We ran r²SCAN + transition-state theory with r²SCAN vibrations on HfAl₃ [I4/mmm] (off-stoichiometric, +0.2 at.% Hf, Strukturbericht D0_22) (remark: this method missed its lab check on diffusion in compounds; a lower path may exist) and found that its activation energy for net-transport (non-tracer) diffusion of Al along the c axis at 300 °C is 2.60 eV, its base-10 logarithm of the net-transport diffusion coefficient of aluminum along [001], as distinct from its tracer value, in cm²/s at 100 °C is -35.9, its base-10 logarithm of the net-transport diffusion coefficient of aluminum along [001], as distinct from its tracer value, in cm²/s at 300 °C is -23.6, its base-10 logarithm of the net-transport diffusion coefficient of aluminum along [001], as distinct from its tracer value, in cm²/s at 400 °C is -20.2, its pre-exponential factor of the net-transport (non-tracer) diffusion coefficient of Al along the c axis is 0.2 cm²/s and its activation volume of the non-tracer, net-transport diffusivity of Al in the [001] direction is 0.41 atomic volumes.